{"formula": "free-standing (110) slab of polar orthorhombic (Pca21) ZrO2 with 8 cation layers", "case": "polar axis c, at -1.5% biaxial strain, bare", "xc": "one-shot HSE06 on r2SCAN+rVV10 orbitals and geometries", "remark": "not checked against measurements; the k-mesh can miss a band edge", "electron affinity E_vac − E_C (bulk E_C, avg. of both faces) [eV]": 1.19}
{"formula": "a free-standing (110) film of 8 cation layers cut from monoclinic (P21/c) HfO2", "case": "with 3 × (O replaced by 2 F) on each face per 38 Å² cell", "xc": "one-shot HSE06 on r2SCAN+rVV10 orbitals and geometries", "remark": "not checked against measurements; the k-mesh can miss a band edge", "electron affinity E_vac − E_C (bulk E_C, avg. of both faces) [eV]": 4.91}
{"formula": "a free-standing (110) film of 6 cation layers cut from α-PbO2-type (Pbcn) TiO2", "case": "indexed on a 4.5 × 5.5 × 4.9 Å cell, bare", "xc": "r2SCAN+rVV10", "remark": "not checked against measurements; the k-mesh can miss a band edge", "electron affinity E_vac − E_C (bulk E_C, avg. of both faces) [eV]": 4.46}
{"formula": "slab model of the monoclinic Hf0.5Zr0.5O2 (-101) surface (P21/c, free-standing, 8 cation layers)", "case": "Hf and Zr in alternate planes, with 3 × (O added as a peroxide) on each face per 35 Å² cell", "xc": "r2SCAN+rVV10", "remark": "not checked against measurements; the k-mesh can miss a band edge", "electron affinity E_vac − E_C (bulk E_C, avg. of both faces) [eV]": 4.20}